Crystal	Case	Theory	Remark	Total energy of the two-hydroxyl configuration minus that of the molecular configuration [eV]
H2O/2OH defect from one additional water molecule in a-InGaZnO4 (3 K/ps quench)	at a site beside a void where it rests at charge 0 as two hydroxyls, with O bonded to In at 2.20 Å, In at 2.29 Å, In at 2.44 Å, and O bonded to Ga at 1.91 Å, Zn at 1.98 Å	HISS	a learned potential made the glass; not checked against measurements, and a related check on crystals missed; one site in one model	-0.63